First-principles data

Q: What does SevenNet-0 (machine-learned potential) give for Ba2LuWO6 [P4/mmm, tetragonal] (P4/mmm-type order, 67% pairs of dissimilar atoms)?
A: The ΔE relative to the Fm-3m configuration is 33.33 meV per atom.